| Formula | Space group | System | Theory | Remark | Result | experimental value |
|---|---|---|---|---|---|---|
| HfZnAl2 | Cmmm | - | r²SCAN+rVV10 | - | mean density of states in a window of roughly ±0.4 eV centred on E_F 0.247 states/eV per atom | - |
| Pd2InF8 | C2/m | - | DFT-LDA | - | mean density of states in a window of roughly ±0.4 eV centred on E_F 0.259 states/eV per atom | - |
| Sr4Ir2Pt2C3N | Fmmm | - | DFT (PBEsol) | - | mean density of states in a window of roughly ±0.4 eV centred on E_F 0.363 states/eV per atom; shear modulus (VRH average) 47.54 GPa; Hill Young's modulus E_H 124.0 GPa; maximum phonon frequency at Γ (simulation cell) 942.4 cm-1; ν (Hill average) 0.304; longitudinal acoustic velocity (polycrystalline average) 4.447 km s⁻¹ | - |
| B2 ScAl | Pm-3m | - | HSE06 hybrid DFT | - | mean density of states in a window of roughly ±0.4 eV centred on E_F 0.334 states/eV per atom | - |
| GeTe | R-3m | - | HSE06 hybrid DFT | - | mean density of states in a window of roughly ±0.4 eV centred on E_F 0.066 states/eV per atom | - |
| MgCd3Zr4Zn4 | I4mm | - | SOGGA11 | - | mean density of states in a window of roughly ±0.4 eV centred on E_F 0.565 states/eV per atom; ΔE_mix vs. P4/nmm MgZrZn and P4/nmm CdZrZn -16.49 meV per atom | - |
| Ti3NbPd8 | C2/m | - | r2SCAN meta-GGA | doubtful: this method may have relaxed the cell to another structure than the given one | mean density of states in a window of roughly ±0.4 eV centred on E_F 0.507 states/eV per atom | - |
| Zn4Cu4As3P | I4mm | - | HISS | - | mean density of states in a window of roughly ±0.4 eV centred on E_F 0.168 states/eV per atom | - |
| Pt2In | P-1 | - | HSE06 hybrid DFT | - | mean density of states in a window of roughly ±0.4 eV centred on E_F 0.279 states/eV per atom | - |
| Pd2Te2I3Br | Pm | - | rVV10 | - | mean density of states in a window of roughly ±0.4 eV centred on E_F 0.242 states/eV per atom; maximum phonon frequency at Γ (simulation cell) 190.1 cm-1 | - |
| Sr2CaPd3Si6 | C2/m | - | AM05 | - | mean density of states in a window of roughly ±0.4 eV centred on E_F 0.309 states/eV per atom | - |
| L12 Ni3Co | - | - | PBEsol+SOC | - | mean density of states in a window of roughly ±0.4 eV centred on E_F 1.416 states/eV per atom; maximum local spin moment 1.684 μ_B; largest magnitude of the atomic orbital moment μ_L 0.100 μ_B | Ni3Co (Fm-3m): ordered moment = 1.9 μB (for Co, neutron diffraction) |
| Cu3Sn2Pb | R32 | in the Ir3Sn2Pb lattice | r²SCAN+rVV10 | doubtful | mean density of states in a window of roughly ±0.4 eV centred on E_F 0.352 states/eV per atom | - |
| YZrP | Fmmm | - | DFT (PBEsol) | - | mean density of states in a window of roughly ±0.4 eV centred on E_F 0.771 states/eV per atom; maximum phonon frequency at Γ (simulation cell) 291.0 cm-1 | - |
| BaMgAl3 | F222 | - | vdW-DF3-opt2 | - | mean density of states in a window of roughly ±0.4 eV centred on E_F 0.379 states/eV per atom | - |
| PtPbSe | Pca21 | - | r2SCAN meta-GGA | - | mean density of states in a window of roughly ±0.4 eV centred on E_F 0.184 states/eV per atom | - |
| Hf2Zr2Se5Te3 | Pm | - | r²SCAN+D3(BJ)-ATM | - | mean density of states in a window of roughly ±0.4 eV centred on E_F 0.144 states/eV per atom | - |
| SrCo3AlGa | P63/mmc | - | PBEsol+SOC | - | mean density of states in a window of roughly ±0.4 eV centred on E_F 1.199 states/eV per atom; maximum local spin moment 0.793 μ_B; largest magnitude of the atomic orbital moment μ_L 0.090 μ_B | - |
| Hf2NbC3 | C2/m | - | HISS | - | mean density of states in a window of roughly ±0.4 eV centred on E_F 0.182 states/eV per atom | - |
| FeIr3 | P4/mmm | - | BEEF-vdW | - | mean density of states in a window of roughly ±0.4 eV centred on E_F 1.111 states/eV per atom; maximum local spin moment 2.712 μ_B | - |
| V2CrS6 | P-31m | - | rVV10 | - | mean density of states in a window of roughly ±0.4 eV centred on E_F 0.597 states/eV per atom; spin polarisation in the vicinity of the Fermi level -16.53 %; shear modulus (VRH average) 26.07 GPa; Hill Young's modulus E_H 65.24 GPa; maximum phonon frequency at Γ (simulation cell) 380.1 cm-1; maximum local spin moment 2.078 μ_B | - |
| Cd6Se2Te3S | C2 | - | TASK | - | mean density of states in a window of roughly ±0.4 eV centred on E_F 0.103 states/eV per atom | - |
| In4Ni4BiSb3 | P-43m | - | DFT-LDA | - | mean density of states in a window of roughly ±0.4 eV centred on E_F 0.443 states/eV per atom | - |
| body-centered cubic V | - | - | rSCAN | - | mean density of states in a window of roughly ±0.4 eV centred on E_F 1.615 states/eV per atom | - |
| Sc3C2 | C2/m | - | HSE06 hybrid DFT | - | mean density of states in a window of roughly ±0.4 eV centred on E_F 0.237 states/eV per atom | - |
| CaLaMg4As4 | C2/m | - | HSE06 hybrid DFT | - | mean density of states in a window of roughly ±0.4 eV centred on E_F 0.210 states/eV per atom | - |
| TaVCu6Zn4 | I4/mmm | [110]–[001] shear strain: +1.2% | HISS | doubtful: it relaxed to a cell whose proportions differ from the given one's by over 8% | mean density of states in a window of roughly ±0.4 eV centred on E_F 0.314 states/eV per atom; E_strain 0.628 meV per atom; shearing stress (τ) 1.285 GPa | - |
| FeNi2CuN | P4/mmm | - | r2SCAN meta-GGA | - | mean density of states in a window of roughly ±0.4 eV centred on E_F 0.785 states/eV per atom; spin polarisation in the vicinity of the Fermi level -48.62 %; maximum phonon frequency at Γ (simulation cell) 670.8 cm-1; maximum local spin moment 2.695 μ_B | - |
| Ti8Fe2ZnCd | I4/mmm | - | r²SCAN+rVV10 | - | mean density of states in a window of roughly ±0.4 eV centred on E_F 0.698 states/eV per atom | - |
| Ti2TaNbCu8 | C2/m | (010)-plane biaxial strain: +2% | rVV10 | - | mean density of states in a window of roughly ±0.4 eV centred on E_F 0.458 states/eV per atom | - |
| TaCo3 | Fmmm | - | optB86b-vdW | - | mean density of states in a window of roughly ±0.4 eV centred on E_F 1.240 states/eV per atom; spin polarisation in the vicinity of the Fermi level -34.47 %; maximum local spin moment 0.893 μ_B | - |
| HfScCo | Ima2 | - | SCAN+rVV10 | - | mean density of states in a window of roughly ±0.4 eV centred on E_F 0.959 states/eV per atom | - |